First-principles data

Ba2RuRhSi2 in P-4m2, no. 115; r2SCAN+rVV10; first-neighbor distance r(Rh–Si) 2.37 Å; first-neighbor distance r(Ru–Si) 2.37 Å; first-neighbor distance r(Ba–Si) 3.40 Å
ZrCoPtZn in F-43m, no. 216; DFT (r2SCAN); formation energy from the elements -0.63 eV/atom
AgInSn2 in R3m, no. 160; DFT (r2SCAN); ρλ figure of merit along the worst transport axis 12.2 ×10⁻¹⁶ Ω m²
Ru2CrSb in Fm-3m; DFT (r2SCAN); Ru 4d electron count per atom (filled states) 7.6; EF-referenced center of mass of the occupied Ru 4d partial DOS -2.98 eV; Cr 3d electron count per atom (filled states) 4.9; EF-referenced center of mass of the occupied Cr 3d partial DOS -2.19 eV; Sb 5s electron count per atom (filled states) 1.4; EF-referenced center of mass of the occupied Sb 5s partial DOS -11.38 eV